First-principles data

When C8H20N2NiO6 (space group P21/c) is calculated with r2SCAN+rVV10, the spontaneous magnetization is 0.078 T.
When LaZnAsSe (space group R-3m) is calculated with r2SCAN+rVV10, the zz component of the Se electric-field-gradient tensor in its principal axis system is 4.82 ×10²¹ V/m² and the EFG asymmetry parameter η at the Se site is 0.00.
When Na4PbGe2Te6 (space group C2) is calculated with r2SCAN+rVV10, the energy above the ground-state hull is 0.0 meV/atom, the energy of cohesion is 3.05 eV per atom, the theoretical density is 4.97 g/cm^3 and the formation energy E_f calculated with spin–orbit coupling (SOC) is -0.660 eV per atom.
We ran r²SCAN on Ba4Pt3 intermetallic (space group I-43d) and found that its shortest Ba–Pt bond length is 3.15 Å.